Relaxed structures from a DFT study of Ta at the Σ3 (111)[1-10] symmetric tilt grain boundary (coherent twin) in fcc Ir

They can include metastable forms and reference structures, such as a clean host or a free molecule. Learned potentials proposed many of the starting structures, and made any amorphous part.

A bicrystal and its third vector (Ir143Ta), relaxed in r2SCAN:
144
Lattice="8.1564 -4.7091 0 8.1564 4.7091 0 0.0001 0 26.6566" pbc="T T T"
Ir 6.119 -3.533 0
Ir 8.838 -3.532 -0.002
Ir 2.04 -1.176 0
Ir 4.759 -1.177 0
Ir 7.48 -1.179 0
Ir 10.197 -1.179 -0.002
Ir 12.914 -1.179 0
Ir 3.399 1.177 -0.002
Ir 6.118 1.176 0
Ir 8.838 1.176 0
Ir 11.555 1.176 0
Ir 7.478 3.532 0
Ir 6.118 -1.962 2.227
Ir 8.838 -1.963 2.23
Ir 11.555 -1.963 2.23
Ir 2.04 0.393 2.23
Ir 4.762 0.39 2.231
Ir 7.477 0.392 2.227
Ir 10.197 0.395 2.231
Ir 12.917 0.392 2.227
Ir 15.632 0.39 2.231
Ir 6.119 2.747 2.227
Ir 8.838 2.745 2.227
Ir 11.556 2.745 2.227
Ir 4.759 -2.748 4.438
Ir 7.479 -2.748 4.434
Ir 10.197 -2.748 4.443
Ir 0.681 -0.392 4.434
Ir 3.4 -0.392 4.434
Ir 6.119 -0.393 4.439
Ir 8.838 -0.394 4.434
Ir 11.555 -0.394 4.434
Ir 14.274 -0.393 4.439
Ir 4.758 1.961 4.434
Ir 7.478 1.962 4.438
Ir 10.197 1.962 4.439
Ir 7.464 -1.17 6.638
Ir 12.929 -1.17 6.638
Ir 10.197 3.515 6.638
Ir 6.122 -3.53 6.663
Ir 8.839 -3.531 6.665
Ir 4.755 -1.176 6.663
Ir 10.197 -1.18 6.665
Ir 3.398 1.178 6.665
Ir 6.115 1.179 6.663
Ir 8.837 1.172 6.663
Ir 11.557 1.172 6.663
Ir 7.482 3.533 6.663
Ir 7.478 -4.318 8.89
Ir 6.118 -1.96 8.889
Ir 8.839 -1.964 8.887
Ir 11.555 -1.964 8.887
Ir 2.041 0.393 8.887
Ir 4.76 0.391 8.89
Ir 7.476 0.391 8.889
Ir 10.197 0.392 8.89
Ir 12.918 0.391 8.889
Ir 6.119 2.749 8.889
Ir 8.84 2.745 8.889
Ir 11.554 2.745 8.889
Ir 4.759 -2.748 11.098
Ir 7.488 -2.748 11.1
Ta 10.197 -2.748 11.137
Ir 0.686 -0.385 11.1
Ir 3.395 -0.385 11.1
Ir 6.12 -0.394 11.098
Ir 8.842 -0.402 11.1
Ir 11.552 -0.402 11.1
Ir 14.274 -0.394 11.098
Ir 4.749 1.961 11.1
Ir 7.478 1.961 11.098
Ir 10.197 1.962 11.098
Ir 6.116 -3.532 13.329
Ir 8.815 -3.546 13.336
Ir 2.041 -1.179 13.334
Ir 4.76 -1.181 13.329
Ir 7.477 -1.178 13.334
Ir 10.197 -1.152 13.336
Ir 12.917 -1.178 13.334
Ir 3.423 1.163 13.336
Ir 6.122 1.177 13.329
Ir 8.835 1.178 13.329
Ir 11.559 1.178 13.329
Ir 7.478 3.528 13.329
Ir 4.759 -2.748 15.564
Ir 7.476 -2.741 15.568
Ir 10.197 -2.748 15.552
Ir 3.395 -0.399 15.568
Ir 6.117 -0.392 15.566
Ir 8.831 -0.395 15.568
Ir 11.563 -0.395 15.568
Ir 14.277 -0.392 15.566
Ir 4.762 1.968 15.568
Ir 7.478 1.961 15.564
Ir 10.197 1.959 15.566
Ir 8.842 4.311 15.568
Ir 7.479 -4.317 17.773
Ir 6.117 -1.961 17.775
Ir 8.839 -1.963 17.769
Ir 11.555 -1.963 17.769
Ir 2.04 0.393 17.769
Ir 4.758 0.392 17.773
Ir 7.476 0.392 17.775
Ir 10.197 0.39 17.773
Ir 12.918 0.392 17.775
Ir 6.12 2.748 17.775
Ir 8.838 2.744 17.775
Ir 11.556 2.744 17.775
Ir 6.119 -3.532 19.996
Ir 8.837 -3.533 19.995
Ir 2.04 -1.178 19.997
Ir 4.759 -1.178 19.996
Ir 7.478 -1.178 19.997
Ir 10.197 -1.178 19.995
Ir 12.915 -1.178 19.997
Ir 3.4 1.176 19.995
Ir 6.119 1.177 19.996
Ir 8.837 1.177 19.996
Ir 11.557 1.177 19.996
Ir 7.478 3.531 19.996
Ir 4.759 -2.748 22.22
Ir 7.479 -2.747 22.22
Ir 10.197 -2.748 22.218
Ir 0.682 -0.393 22.22
Ir 3.399 -0.393 22.22
Ir 6.119 -0.393 22.219
Ir 8.837 -0.394 22.22
Ir 11.557 -0.394 22.22
Ir 14.275 -0.393 22.219
Ir 4.758 1.962 22.22
Ir 7.478 1.961 22.22
Ir 10.197 1.961 22.219
Ir 7.478 -4.317 24.427
Ir 3.4 -1.963 24.427
Ir 6.118 -1.963 24.427
Ir 8.837 -1.963 24.427
Ir 11.556 -1.963 24.427
Ir 2.04 0.392 24.427
Ir 4.759 0.392 24.427
Ir 7.478 0.392 24.427
Ir 10.197 0.392 24.427
Ir 12.915 0.392 24.427
Ir 6.119 2.746 24.427
Ir 8.837 2.746 24.427

A bicrystal and its third vector (Ir59Ta), relaxed in r2SCAN:
60
Lattice="4.0782 2.3546 -0.0003 -5.4376 4.7091 0.0002 -0.0016 -0.001 26.6833" pbc="T T T"
Ir -3.399 3.535 -0.002
Ir -0.678 3.531 -0.003
Ir 2.04 3.531 0.001
Ir -2.039 5.888 0.001
Ir -2.037 2.749 2.223
Ir 3.4 2.748 2.229
Ir 0.682 2.75 2.23
Ir -3.395 5.103 2.23
Ir -0.677 5.103 2.223
Ir -0.678 1.963 4.432
Ir 2.041 1.964 4.443
Ir -4.757 4.318 4.432
Ir -2.036 4.318 4.435
Ir 0.682 4.319 4.435
Ir 0.694 1.186 6.646
Ir -3.4 3.515 6.643
Ir -0.696 3.539 6.643
Ir 2.045 3.531 6.668
Ir -2.037 5.893 6.668
Ir -2.038 2.748 8.891
Ir 3.399 2.748 8.897
Ir 0.682 2.751 8.901
Ir -3.394 5.103 8.901
Ir -0.679 5.103 8.89
Ir -0.672 1.948 11.11
Ta 2.036 1.961 11.148
Ir -4.767 4.331 11.11
Ir -2.029 4.294 11.111
Ir 0.665 4.338 11.11
Ir 2.033 3.558 13.343
Ir -2.02 5.869 13.343
Ir 0.655 1.164 13.351
Ir -3.4 3.534 13.353
Ir -0.679 3.53 13.353
Ir -0.677 1.964 15.592
Ir 2.037 1.961 15.573
Ir -4.755 4.319 15.592
Ir -2.048 4.31 15.593
Ir 0.669 4.313 15.592
Ir -2.043 2.746 17.801
Ir 0.681 2.746 17.796
Ir 3.397 2.746 17.791
Ir -3.399 5.103 17.796
Ir -0.683 5.099 17.801
Ir 0.678 1.176 20.019
Ir -3.401 3.531 20.021
Ir -0.681 3.531 20.02
Ir 2.036 3.531 20.02
Ir -2.042 5.885 20.02
Ir -0.681 1.962 22.242
Ir 2.039 1.962 22.244
Ir -4.759 4.316 22.242
Ir -2.042 4.318 22.244
Ir 0.679 4.315 22.243
Ir -2.039 2.748 24.451
Ir 0.68 2.748 24.452
Ir 3.397 2.746 24.451
Ir -3.398 5.101 24.452
Ir -0.679 5.102 24.451
Ir 0.679 1.177 26.676

A bicrystal and its third vector (Ir35Ta), relaxed in r2SCAN:
36
Lattice="4.0782 -2.3546 0 4.0782 2.3546 0 -0.0001 0.0001 26.6994" pbc="T T T"
Ir 2.04 0.4 2.225
Ir 4.763 0.391 2.225
Ir 7.473 0.392 2.225
Ir 0.68 -0.391 4.424
Ir 3.399 -0.391 4.424
Ir 6.118 -0.391 4.451
Ir 4.765 -1.173 6.649
Ir 3.393 1.182 6.65
Ir 6.118 1.171 6.65
Ir 2.039 0.395 8.899
Ir 4.76 0.392 8.899
Ir 7.476 0.393 8.899
Ir 0.68 -0.391 11.113
Ir 3.399 -0.391 11.113
Ta 6.117 -0.391 11.161
Ir 4.732 -1.19 13.361
Ir 2.039 -1.146 13.362
Ir 3.423 1.165 13.362
Ir 0.679 -0.391 15.61
Ir 3.398 -0.391 15.61
Ir 6.117 -0.391 15.591
Ir 2.039 0.398 17.814
Ir 4.761 0.392 17.814
Ir 7.473 0.392 17.815
Ir 2.039 -1.175 20.037
Ir 4.757 -1.176 20.037
Ir 3.399 1.178 20.037
Ir 0.68 -0.391 22.26
Ir 3.399 -0.391 22.26
Ir 6.117 -0.391 22.257
Ir 3.399 -1.96 24.467
Ir 2.04 0.394 24.467
Ir 4.758 0.395 24.467
Ir 2.04 -1.174 26.697
Ir 4.758 -1.175 26.696
Ir 3.4 1.179 26.696
